First-principles data

MgO, Ti_Mg–V_O center, charge +1, spin 1/2, about C2v symmetry, nucleus: Mg with 5 O at 2.06 to 2.14 Å, 3.0 Å from the atom with the most spin, mean of 2 alike | DD-PBE0 on HSE06 geometries | CQ(²⁵Mg) 1.52 MHz | spin-up minus spin-down electron count in the atom's Voronoi cell -0.004 electrons